According to HSE06-D3//r²SCAN+rVV10, hydroxylated β-Ga2O3(010) (5.8 terminal + 5.8 bridging OH per nm²) with adsorbed H2O (coverage 0.73 per nm², intact) (remark: not checked against measurements) has an energy of adsorption, negative when adsorption is favorable of -0.81 eV. According to ωB97M-V/SMD//B3LYP-D4, the second intermediate in the aqueous cleavage of the Si-N bond of Si(NH2)2(OH)-NH2 (a cluster model of silicon nitride) by H3PO4 (3 further explicit waters, etchant at 1 mol/L, associative path; at this point: adduct) has a Si–N(leaving group) Wiberg bond index of 0.46, a partial charge on the central Si from IAO population analysis of 1.80 e and a q_IAO(leaving N) of -0.77 e.